Computed values

* gamma-InSe, I-on-Se substitution, at the 3a Wyckoff position with 3 In nearest neighbours, average distance 2.65 Å: r²SCAN+rVV10 QTAIM charge of the I atom with the defect in the +1 charge state -0.41 e